Computed values

K solute at the Σ9(221)[11̄0] STGB in fcc Au (lowest-energy site, one solute atom per 0.77 nm²) was studied in r²SCAN, where its nearest Au neighbour distance from the K solute equals 3.11 Å, its K solute charge from Bader analysis equals 0.74 e and its Voronoi atomic volume of segregated K equals 23.4 Å³.